Simulation summary

formula  symmetry  system  method  remark  result
amorphous phase of In-Ga-Zn-O with 3:1:2 cation stoichiometry  -  Ga atom (bonded to 4 O; 3.58 Å from the defect) at an O vacancy (charge +2; the missing O was bonded to 1 In and 2 Zn; nearest metals Zn at 2.2 Å, In at 2.6 Å, Zn at 2.9 Å, Zn at 3.2 Å and In at 3.2 Å)  LAK on r²SCAN geometries  such values missed their lab check; a learned potential made the glass  ⁷¹Ga C_Q -12.7 MHz
amorphous Si2N2O with 1.7 NH2, 3.4 OH and 3.4 NH per nm²  -  recoil ejection of NH2 from the surface, NH2 launched as a whole with 5.7 eV along the outward normal, its N having 1 bond to surface Si and lying 0.66 Å below the outermost atom, 1.18 nm² surface cell, T = 0 K, single trajectory  r²SCAN molecular dynamics  a learned potential made the glass  force on NH2 at 6.81 fs (positive back toward the surface) 4.57 eV/Å; force on NH2 at 15.41 fs (positive back toward the surface) 3.45 eV/Å; force on NH2 at 28.91 fs (positive back toward the surface) 1.19 eV/Å; force on NH2 at 49.91 fs (positive back toward the surface) 0.51 eV/Å
theta-CuAl2  I4/mcm  Sn on Cu's site  PBEsol  not checked against measurements  hydrostatic strain-induced shift in formation energy at ΔV/V = -1.5% 200 meV; hydrostatic strain-induced shift in formation energy at ΔV/V = +1.5% -193 meV; change in defect formation energy at -2% biaxial strain in the (001) plane 305 meV; change in defect formation energy at +2% biaxial strain in the (001) plane -211 meV; change in defect formation energy at -1% strain under uniaxial stress along [100] 44 meV; change in defect formation energy at +1% strain under uniaxial stress along [100] -31 meV
cleavage of the Si-N bond in Si(NH2)2F-NHSiH3 (a Si3N4 model cluster) by aqueous F⁻  -  no further explicit waters, etchant at 1 mol/L, associative path  r²SCAN-D4/SMD//B3LYP-D4  this method missed its lab check; the change with temperature is unreliable; with so few waters the separated reactants lie too high, so the etchant seems too reactive; ωB97M-V's Si-N barriers are far below those from measured etch rates  base-10 logarithm of the per-bond Eyring rate in s⁻¹ at 80 °C and an etchant concentration of 1 mol L⁻¹ -4.9
CsCl-type NiAl(110) / F (12.1 atoms/nm²) / CsCl-type NiAl(110) stack  -  bottom layer named first, in-plane close-packed directions parallel  r2SCAN  an idealized interface; a lower structure may exist  net charge per unit area of the F from Bader analysis -11.6 e/nm²
zinc-blende gallium(III) phosphide  F-43m  molybdenum-for-gallium substitution (MoGa), 300 K, defect conc. 1E20/cm3, q = +1, 2 unpaired e⁻, relaxation-time approx., excl. free-carrier scattering  r²SCAN + T-matrix and Boltzmann transport  this method missed its lab check on dopants that give free carriers; the defect's scattering is probably a little low; leaves out scattering by the defect's spin or reorientation  50% accumulation frequency of the lattice thermal conductivity 1.8 THz; phonon mean free path at 50% cumulative thermal conductivity 630 nm
amorphous SiO2 with 4.1 OH per nm²  -  tricarbonyl(2,3-dimethylbutadiene)ruthenium adsorbed on a full inhibitor layer of (dimethylamino)trimethylsilane (bound by SiMe3(NMe2) + H* → SiC3H9* + C2H7N; 2.8 per nm²), 1.45 nm² cell  transition-state theory on ωB97M-V//r²SCAN+rVV10  not checked against measurements; one patch of a glass that a learned potential made; the slab has a lower form; with estimated vibrations  lg(k_des/s⁻¹), molecular desorption, T = 150 °C 12.2
amorphous phase of In-Ga-Zn-O with 2:1:1 cation stoichiometry  -  O atom (bonded to 4 In; 2.61 Å from the defect) at an O vacancy holding one H (charge -1; as H on metal; the missing O was bonded to 3 In and 1 Ga; nearest metals In at 1.8 Å, In at 2.4 Å, Ga at 2.6 Å, In at 3.5 Å and In at 3.6 Å)  HSE06 on r²SCAN geometries  such values missed their lab check; a learned potential made the glass; it may ionize in a larger cell; metals trap two of the electrons, and in HSE06 such forms are almost never as stable as charge +1; includes a lasting rearrangement of the glass  ¹⁷O C_Q 2.98 MHz
hafnium zirconate  Pc  vacancy-nitrogen pair (VO–NO), polar orthorhombic phase, Hf and Zr in alternate (001) planes, charge 0, spin 1/2, on the O site with 1 Hf and 2 Zr at a mean 2.11 Å and the O site with 2 Hf and 2 Zr at a mean 2.19 Å, about C1 symmetry, nucleus: Zr with 5 O at 2.04 to 2.26 Å and 1 N at 2.07 Å, 3.93 Å from the atom with the most spin  DD-PBE0 on HSE06 geometries  the isotropic part lacks core polarization  b(⁹¹Zr) (axial hf coupling, A∥ = a + 2b) -6.59 MHz
SiF3-N(SiH3)2 + H3PO4 reaction in water (Si–N bond breaking, silicon nitride cluster model)  -  3 additional explicit water molecules, 1 M etchant, associative mechanism  ωB97M-V/C-PCM//B3LYP-D4  this method missed its lab check; ωB97M-V's Si-N barriers are far below those from measured etch rates  Gibbs free energy barrier at 25 °C (largest rise from the reactants or any preceding minimum) 47.8 kJ mol⁻¹; base-10 logarithm of the per-bond Eyring rate in s⁻¹ at 25 °C and an etchant concentration of 1 mol L⁻¹ 4.4
gaseous TaF4(OH)  -  -  PBE0-D3(BJ)  -  dipole moment 2.15 D; ε_HOMO -11.15 eV; calculated energy difference between the LUMO and the HOMO 8.92 eV; E_ZPVE 58.2 kJ mol⁻¹; standard entropy S° at 298 K 372 J/(mol K); harmonic wavenumber of the most intense infrared absorption 664 1/cm
amorphous In-Ga mixed oxide with a molar In-to-Ga ratio of 3:1  -  O atom (bonded to 3 In; 2.87 Å from the defect) at interstitial H (charge -1; as H on metal; nearest metals In at 1.8 Å, In at 2.0 Å, Ga at 3.3 Å, Ga at 3.4 Å and Ga at 3.5 Å)  r2SCAN  such values missed their lab check; a learned potential made the glass; usually not the lowest form at this charge; includes a lasting rearrangement of the glass  ¹⁷O C_Q 4.39 MHz; EFG asymmetry parameter η 0.07
Σ3 (111)[1-10] symmetric tilt CSL boundary in CsCl-type RhAl with Al substituted by Cl  -  replacing the least crowded aluminum atom, one solute atom for every 0.61 nm²  r2SCAN  not checked against measurements  E_seg vs. substitutional solute in bulk RhAl (E_seg < 0: segregation favored) -1.69 eV
a-InGaZnO4 (low density, 5.53 g/cc)  -  O atom (bonded to 2 In, 1 Ga and 1 Zn at 1.90 to 2.33 Å), quenched structure 2, no defects  LAK on r²SCAN geometries  such values missed their lab check; a learned potential made the glass  ¹⁷O C_Q 2.62 MHz
CH3C(CH2)OH adsorbed on Ir(211)  -  -  RPBE//rev-vdW-DF2  the same calculation in rev-vdW-DF2 missed its lab check  binding energy to the surface (negative if bound) -1.01 eV; formation energy E_f with respect to gaseous CH4, H2O and H2 2.71 eV
gaseous SeOF3  -  name: trifluorooxoselenium  binary-encounter-Bethe (BEB) theory on Hartree-Fock orbitals with an ωB97M-V threshold  not checked against measurements  rate coefficient for ionization by electron impact (Maxwell–Boltzmann distribution, k_BT_e = 2 eV) 1.7e-17 m³/s; rate coefficient for ionization by electron impact (Maxwell–Boltzmann distribution, k_BT_e = 3 eV) 2.5e-16 m³/s; rate coefficient for ionization by electron impact (Maxwell–Boltzmann distribution, k_BT_e = 5 eV) 2.9e-15 m³/s; rate coefficient for ionization by electron impact (Maxwell–Boltzmann distribution, k_BT_e = 10 eV) 2.5e-14 m³/s
otherwise H-covered Si(110)  -  band of the symmetric Ge-H stretch of GeH3 bonded to Ge (one mode per cell) at the reacting site before the step GeH3* → GeH* + H2(g) (at two bonded surface atoms (Ge-GeH3 and Ge-H)), 1.3 nm² cell  PBEsol  -  harmonic vibrational frequency 2053 1/cm
Ru(0001) (clean surface)  -  reaction [C6H5N]H* + HfCpCl3 → [C6H5N]Hf(C5H5)Cl2* + HCl (HfCpCl3 = trichloro(cyclopentadienyl)hafnium) at a full inhibitor layer of aniline (bound by aniline → C6H6N* + ½ H2; 1.9 per nm²), A = 1.57 nm², P = 10 Pa  transition-state theory on optB88-vdW//r²SCAN+rVV10  not checked against measurements; a higher saddle may lie on the way; from a constrained structure, not a true saddle; other bonds change too; the true top may be higher; with estimated vibrations  log10 of the net rate per site in s⁻¹ at 150 °C, ignoring competing reactions -7.7; log10 of the net rate per site in s⁻¹ at 250 °C, ignoring competing reactions -3.7; log10 of the net rate per site in s⁻¹ at 350 °C, ignoring competing reactions -1.0
amorphous Al2O3 with 7.2 OH per 100 Å² of surface  -  reaction [C2F3O2]* + Mo(CO)6 → [C2F3O2]Mo(CO)5* + CO at a full inhibitor layer of CF3COOH (bound by CF3COOH + OH* → C2O2F3* + H2O; 3.6 per nm²), less one molecule per cell,, A = 1.11 nm², P = 10 Pa  transition-state theory on rev-vdW-DF2//r²SCAN+rVV10  not checked against measurements; one patch of a glass that a learned potential made; the slab has a lower form; with estimated vibrations  k_B T² d ln k/dT for the reaction from the adsorbed state at 250 °C 1.57 eV; log10(k/s⁻¹) from the adsorbed state at 250 °C -2.1; log10 of the rate constant of the reverse reaction in s⁻¹ at 250 °C 10.6; log10 of the reactive sticking probability at 250 °C -11.8
hydrogen interstitial defect in a-Ga-Zn-O, Ga/Zn = 2/1  -  168-atom cell, configuration 6, Fermi energy at the conduction band edge, ½H2 reference  r2SCAN  a learned potential made the glass; not checked against measurements; includes a lasting rearrangement of the glass  formation energy of a hydroxyl with two nearby trapped electrons at the most stable site in charge state -1 0.23 eV
gas-phase dissociative ionization e⁻ + IrMeCl3 → IrMeCl2 + Cl⁺ + 2 e⁻  -  -  PBE0-D3(BJ)//ωB97X-D3(BJ)  not checked against measurements  thermodynamic energy threshold E_thr at 0 K 15.42 eV
Hf0.5Zr0.5O2:Sc,Nb (12.5 and 12.5 cat%, respectively) in the monoclinic P21/c phase  -  zero external stress, random alloy modelled by one Hf12Zr12Sc4Nb4O64 SQS  r2SCAN  -  ⟨ε^S⟩, static relative permittivity 20.4; lowest principal static dielectric constant at constant strain 16.5; intermediate principal static dielectric constant at constant strain 21.3; maximum principal value of the clamped static dielectric tensor (constant strain) 23.3
(110) surface of tungsten, initially bare, with 28.3 hydrogen atoms added per square nanometer  -  recoil ejection of H from the surface, PKA: outermost H with 1 H–W bond to the surface, direction: outward normal, cell: 0.85 nm², temperature: 0 K  r2SCAN  -  H–W distance (bond to the surface, before recoil) 1.73 Å; pre-kick Bader charge of the kicked H -0.17 e; avg. Bader charge (bonded W neighbors, pre-kick) 0.55 e
reaction Si2Cl6* → 2 SiCl3* on Si-terminated NbSi2(10-12) precovered with 3.9 CH3O per nm²  -  A = 1.53 nm²  harmonic transition-state theory on RPBE//rev-vdW-DF2  the surface itself rearranges; the layer rearranges into a higher form than its reference, and a lower one may exist; an adsorbed state may be short-lived; only an estimate, as no saddle converged; may be too fast, as any rise to the separated fragments isn't counted; the reactant is unbound in this method, so this means little  200 °C forward rate constant, log10(k/s⁻¹) -5.5; 300 °C forward rate constant, log10(k/s⁻¹) -2.3; 400 °C forward rate constant, log10(k/s⁻¹) 0.0